Computed values

## Cr3Si-type Mo3Pt
AM05 results
near-Fermi-level density of states (DOS, window half-width ≈ 0.2 eV): 1.058 states/eV per atom

## orthorhombic Zr2Ti4GeAs2 (No. 38), at a pressure of 4.5 GPa
r²SCAN results
near-Fermi-level density of states (DOS, window half-width ≈ 0.2 eV): 0.424 states/eV per atom

## half-Heusler TbPtBi, cell parameters taken from TbPtSb
GGA-PBEsol results
near-Fermi-level density of states (DOS, window half-width ≈ 0.2 eV): 2.704 states/eV per atom
average Fermi velocity: 0.365 10⁵ m/s
spin polarization near the Fermi level: -97.60 %
largest local spin magnetic moment μ_spin: 5.794 μ_B

## TaW3Cu2 (Cmmm), +3% uniaxial strain along [010], other dimensions held
GGA-PBEsol results
near-Fermi-level density of states (DOS, window half-width ≈ 0.2 eV): 0.705 states/eV per atom
strain energy: 14.60 meV atom⁻¹
axial stress under uniaxial loading (tensile positive): 10.42 GPa

## Na2ScTiO4 (P2/m)
r²SCAN results
remark: doubtful: the cells may be in different spin or electronic states, so their differences needn't come from the stated change
near-Fermi-level density of states (DOS, window half-width ≈ 0.2 eV): 0.252 states/eV per atom

## Mo5W4Al (P4/mmm)
r²SCAN+D3(BJ)-ATM results
near-Fermi-level density of states (DOS, window half-width ≈ 0.2 eV): 0.677 states/eV per atom

## Hg3Sn2Se2Te3 (C2/m)
r²SCAN results
near-Fermi-level density of states (DOS, window half-width ≈ 0.2 eV): 0.324 states/eV per atom

## hexagonal Pu-Rh-In compound PuRhIn (No. 189)
BLYP+SOC results
remark: not the ground state
near-Fermi-level density of states (DOS, window half-width ≈ 0.2 eV): 2.166 states/eV per atom
largest local spin magnetic moment μ_spin: 4.631 μ_B
maximum magnitude of the site-projected orbital moment: 2.582 μ_B

## AuCu2Li (I-4m2), +2.4% biaxial strain in the (110) plane
r²SCAN results
near-Fermi-level density of states (DOS, window half-width ≈ 0.2 eV): 0.253 states/eV per atom
average Fermi velocity: 10.24 10⁵ m/s
strain energy: 9.133 meV atom⁻¹
avg. in-plane stress (+ = tension): 4.477 GPa

## tetragonal Ca-Ni-Au-Ga compound Ca2NiAu3Ga4 (No. 115), (100) plane strained biaxially by +2.4%
r²SCAN results
near-Fermi-level density of states (DOS, window half-width ≈ 0.2 eV): 0.456 states/eV per atom
avg. in-plane stress (+ = tension): 2.862 GPa

## monoclinic LaMnOTe2 (No. 12)
v2-sregTM results
near-Fermi-level density of states (DOS, window half-width ≈ 0.2 eV): 0.212 states/eV per atom
spin polarization near the Fermi level: 74.04 %
largest local spin magnetic moment μ_spin: 4.087 μ_B

## rhombohedral Cr5Ga2C3 (chromium gallium carbide) (No. 166), at a pressure of 4 GPa
r²SCAN results
near-Fermi-level density of states (DOS, window half-width ≈ 0.2 eV): 0.909 states/eV per atom

## hexagonal MnIrP (manganese iridium phosphide) (No. 189)
rMS-RPBEl results
near-Fermi-level density of states (DOS, window half-width ≈ 0.2 eV): 0.496 states/eV per atom
spin polarization near the Fermi level: -35.91 %
largest local spin magnetic moment μ_spin: 3.511 μ_B

## Na2IrF6 (P-31m), at 15 GPa
r²SCAN+rVV10 results
remark: doubtful: the run may have ended in a false, metastable or unconverged electronic or spin state
near-Fermi-level density of states (DOS, window half-width ≈ 0.2 eV): 0.616 states/eV per atom
spin polarization near the Fermi level: -99.76 %
largest local spin magnetic moment μ_spin: 0.569 μ_B

## Mo3Al4 (I4/mmm), on the lattice of Fe3Al4
SOGGA results
near-Fermi-level density of states (DOS, window half-width ≈ 0.2 eV): 0.639 states/eV per atom

## hexagonal Au-Ni-Sn compound AuNiSn (No. 189)
LDA results
near-Fermi-level density of states (DOS, window half-width ≈ 0.2 eV): 0.590 states/eV per atom

## monoclinic NbW2S5Te (No. 8)
r²SCAN+D3(BJ) results
near-Fermi-level density of states (DOS, window half-width ≈ 0.2 eV): 0.328 states/eV per atom

## tetragonal Sc-Ti-Pd compound Sc2TiPd (No. 123)
MS2 results
near-Fermi-level density of states (DOS, window half-width ≈ 0.2 eV): 1.188 states/eV per atom
average Fermi velocity: 2.536 10⁵ m/s

## tetragonal Y-Fe-Au compound Y2FeAu (No. 123), +1.5% biaxial strain in (001), no Poisson relaxation
GGA-PBEsol results
near-Fermi-level density of states (DOS, window half-width ≈ 0.2 eV): 1.117 states/eV per atom
average Fermi velocity: 3.178 10⁵ m/s
spin polarization near the Fermi level: -38.35 %
largest local spin magnetic moment μ_spin: 1.805 μ_B
mL (most magnetic element): 0.063 μ_B
avg. in-plane stress (+ = tension): 2.090 GPa

## Co4Ag3 (R-3m), -1.5% uniaxial strain along [11-20]
r²SCAN results
near-Fermi-level density of states (DOS, window half-width ≈ 0.2 eV): 0.577 states/eV per atom
spin polarization near the Fermi level: -55.28 %
largest local spin magnetic moment μ_spin: 1.990 μ_B
strain energy: 1.662 meV atom⁻¹
axial stress under uniaxial loading (tensile positive): -2.861 GPa

## cubic Zn6NAsBi2 (No. 225)
HSE results
near-Fermi-level density of states (DOS, window half-width ≈ 0.2 eV): 0.212 states/eV per atom

## Ni2MoS2Se4 (P3m1), on the lattice of V2MoS2Se4
rVV10 results
near-Fermi-level density of states (DOS, window half-width ≈ 0.2 eV): 0.459 states/eV per atom

## tetragonal Hf-Nb-Cu compound Hf3NbCu4 (No. 123)
r²SCAN results
near-Fermi-level density of states (DOS, window half-width ≈ 0.2 eV): 0.746 states/eV per atom
spin polarization near the Fermi level: 19.14 %

## tetragonal Y-Cu-Sn compound YCu2Sn2 (No. 129), +2% biaxial strain in (001), no Poisson relaxation
rMS-RPBEl results
remark: doubtful
near-Fermi-level density of states (DOS, window half-width ≈ 0.2 eV): 0.323 states/eV per atom

## rhombohedral NiGaSn2O6 (nickel gallium tin oxide) (No. 146)
r²SCAN results
near-Fermi-level density of states (DOS, window half-width ≈ 0.2 eV): 0.283 states/eV per atom
spin polarization near the Fermi level: -71.76 %
largest local spin magnetic moment μ_spin: 1.505 μ_B

## Fe5Ge (P-3m1), -0.5% biaxial strain in the (11-20) plane
r²SCAN results
near-Fermi-level density of states (DOS, window half-width ≈ 0.2 eV): 0.647 states/eV per atom
spin polarization near the Fermi level: -38.79 %
largest local spin magnetic moment μ_spin: 2.604 μ_B

## V5Tl (Cmmm)
HISS+SOC results
near-Fermi-level density of states (DOS, window half-width ≈ 0.2 eV): 0.453 states/eV per atom

## RhIrAl (Fmmm)
OFR2 results
near-Fermi-level density of states (DOS, window half-width ≈ 0.2 eV): 0.574 states/eV per atom

## orthorhombic Ba2InP2 (barium indium phosphide) (No. 36), (001) plane strained biaxially by +0.5%
MVS results
remark: doubtful
near-Fermi-level density of states (DOS, window half-width ≈ 0.2 eV): 0.284 states/eV per atom

## CsHfSb (P4/nmm)
PBEsol+SOC results
near-Fermi-level density of states (DOS, window half-width ≈ 0.2 eV): 1.061 states/eV per atom

## Fe2CoNiB4 (Amm2)
MGGAC results
near-Fermi-level density of states (DOS, window half-width ≈ 0.2 eV): 0.430 states/eV per atom
spin polarization near the Fermi level: -20.34 %
largest local spin magnetic moment μ_spin: 1.556 μ_B

## Si (R-3m)
rev-vdW-DF2 results
near-Fermi-level density of states (DOS, window half-width ≈ 0.2 eV): 0.426 states/eV per atom